Computed values

Tellurium on the arsenic sublattice at the As core of a vacancy-type Frank partial in gallium arsenide (F-43m) (Burgers vector b = 1/3⟨111⟩, dislocation line ∥ ⟨110⟩, stacking fault plane (111), most stable core found, defect spacing along the line 16.0 Å) was studied in r2SCAN, where its d_NN(Te) at the dislocation core, q = +1 equals 2.62 Å, its Löwdin atomic charge of Te at the dislocation core (defect charge state +1) equals 0.19 e, its lowest-energy site to core center distance (q = +1) equals 1.0 Å and its excess Voronoi volume of its most stable site in the clean dislocation core, for charge state +1 equals 13.4 %.